Cs2Sn2Br4ClI [Amm2] by DFT (r2SCAN) → effective mass of electrons 0.19 m₀